DFT results

substitutional nitrogen impurity (N_O) in an amorphous oxide of In and Zn in the atomic ratio 5:1, O site with d(O–Zn) = 1.93 Å and d(O–In) = 2.10, 2.14 Å in the defect-free cell, εF at CBM, μ = ½E(N2) and ½E(O2) | r²SCAN (remark: a learned potential made the glass; not checked against measurements, and a related check on crystals missed; a single hole may be bound too weakly; one site in one model) | defect formation energy E^f[X^q] for q = 0: 4.48 eV
HMe-amd adsorbed on Ni-terminated δ-Ni2Si(100) (axes b < a < c), HMe-amd: N,N'-dimethylacetamidine | RPBE//rev-vdW-DF2 (remark: the same calculation in rev-vdW-DF2 missed its lab check on binding energies) | Gibbs adsorption energy within the harmonic approximation at 200 °C and 10 Pa: 0.76 eV | Gibbs adsorption energy within the harmonic approximation at 300 °C and 10 Pa: 1.05 eV | Gibbs adsorption energy within the harmonic approximation at 400 °C and 10 Pa: 1.34 eV
4H-SiC (space group No. 186), Mo-for-Si substitution (MoSi), energetically preferred configuration in each charge state | HSE (remark: not checked against measurements) | transition level ε(+1/0) measured from the VBM: 1.19 eV | ∂(ε(+1/0) − E_VBM)/∂P: 10 meV/GPa | pressure derivative of the (+1/0) level depth below the conduction-band minimum: -7 meV/GPa
α-cristobalite SiO2(101) surface with 4.9 single silanol groups per nm², O atom (in Cl3HHfInO2; bonded to Hf and In) of the adsorbed product of the step In-O-H* + HfCl4 → In-O-HfCl3* + HCl (earlier: InMe3 binds at O-H and loses Me as CH4, then H2O replaces the grafted group's Me with OH, releasing CH4 (twice)), areal coverage of 0.61 per square nanometer | r2SCAN ΔSCF on r2SCAN+rVV10 geometries (remark: its lab check passed, but had no case like this; the product may have lower forms) | BE(O 1s) relative to E_vac of the surface prior to adsorption (single-line experimental calibration): 536.50 eV | O 1s binding energy shift relative to the substrate peak: -1.47 eV | initial-state O 1s chemical shift referenced to the substrate signal: -0.30 eV | final-state contribution to the O 1s core-level shift relative to the substrate peak: -1.17 eV
YIrGe (space group Pnma), r2SCAN structure, axes b < a < c | r²SCAN | average carrier speed at the Fermi level: 4.31 ×10⁵ m/s
the gas-phase dissociation SiH2(OiPr)⁺ → SiH2⁺ + OiPr | ωB97M-V//ωB97X-D3(BJ) (remark: not checked against measurements) | dissociation energy at 0 K: 6.01 eV
individual Ir ad-atom on Ir(111) whose topmost layer has one in four atoms replaced by Ge | transition-state theory on r2SCAN+rVV10 (remark: not checked against measurements; the adatom is metastable, as it's lower once it enters or rearranges the surface; the adatom is partly embedded, or the surface buckles under it; the added element's arrangement is assumed; the prefactor is assumed, and may be tenfold off; only a scale, as the barrier is under 3 kT) | adatom-surface atom exchange rate per path at 250 °C: 2.3e+11 s⁻¹ | adatom-surface atom exchange rate per path at 400 °C: 4.3e+11 s⁻¹
pristine (111) facet of Au, ordered monolayer of the thiol C11H24S (R-SH → RS* + ½ H2, R = undecyl), molecular coverage 4.58 nm⁻², 1 per periodic cell | optB88-vdW on rev-vdW-DF2 geometries (remark: not checked against measurements; noisy by about 0.05 eV; without the herringbone reconstruction) | bare-substrate work function: 5.46 eV
amorphous-phase InGaZnO4, O atom (bonded to 1 In and 2 Ga; 3.90 Å from the defect) at interstitial H (charge +1; as a hydroxyl; nearest metals Ga at 2.4 Å, Zn at 2.5 Å, Zn at 2.7 Å, Zn at 2.8 Å and Ga at 3.0 Å) | HSE06 on r2SCAN geometries (remark: such values missed their lab check; a learned potential made the glass) | ¹⁷O quadrupole coupling constant (C_Q): 5.90 MHz
one In solute atom at a top-plane substitutional site of the Mo(321) stepped surface | rev-vdW-DF2 | vertical offset of In above the highest atoms of the clean substrate: 0.50 Å | In off-centering distance: 0.51 Å | shortest In–Mo distance: 2.84 Å | net Bader charge of In: -0.08 e | maximum host-atom displacement: 0.13 Å
gas-phase ion-pair formation e⁻ + BHMeCl → BHMe⁺ + Cl⁻ + e⁻ | ωB97M-V//ωB97X-D3(BJ) (remark: not checked against measurements) | thermodynamic threshold (T = 0 K): 8.68 eV
clean (110) surface of tungsten, reaction MoO2Cl2 → MoO2Cl* + Cl* at a full inhibitor layer of bis(dimethylamino)dimethylsilane (bound by SiMe2(NMe2)2 → SiC4H12N* + C2H6N*; 1.3 per nm²), 1.48 nm² surface unit cell, gas-phase pressure of 10 Pa | transition-state theory on r2SCAN+rVV10 (remark: not checked against measurements; an upper limit; with estimated vibrations) | decadic logarithm of the reaction probability per incident molecule at 400 °C: 0.0
amorphous In-Zn oxide (In:Zn = 1:1), O atom (bonded to 1 In and 3 Zn at 1.92 to 2.21 Å), defect-free, quenched sample 4 | r²SCAN (remark: such values missed their lab check; a learned potential made the glass) | ¹⁷O quadrupole coupling constant (C_Q): 2.73 MHz | quadrupolar asymmetry: 0.19
aqueous HBr + Zr(OH)3(OZr(OH)3) reaction that gives ZrBr(OH)3 + Zr(OH)4, 1 mol dm⁻³ in pure water, undissociated forms, no explicit solvent | ωB97M-V/C-PCM//B3LYP-D4 (remark: checked against only a few measurements) | reaction free energy at 25 °C: -41.1 kJ mol⁻¹
zinc blende AlAs (space group No. 216), Be-for-Al substitution (BeAl), under the most favourable growth conditions for the dopant, Δμ_Be = -0.1 eV and Δμ_Al = -0.95 eV relative to the elemental phases | r2SCAN with HSE06 band edges + a hydrogenic model with r2SCAN's band mass (remark: not checked against measurements) | ΔEf(q = 0) with the Fermi energy at the VBM: 1.07 eV
amorphous 4:1:1 indium-gallium-zinc oxide, O atom (bonded to 2 In and 1 Ga; 3.84 Å from the defect) at interstitial H (charge -1; as H on metal; nearest metals In at 1.8 Å, In at 2.0 Å, In at 2.9 Å, In at 3.0 Å and Ga at 3.0 Å) | r²SCAN (remark: not checked against measurements; a learned potential made the glass; usually not the lowest form at this charge; without the cell's charged background, about 0.2 eV higher per unit of positive charge; with the core hole its sign may differ) | initial-state O 1s core-level shift (CLS) from the mean O binding energy in the defect-free film: -0.29 eV | initial-state O 1s core-level binding energy shift relative to the same atom in the defect-free structure: -0.04 eV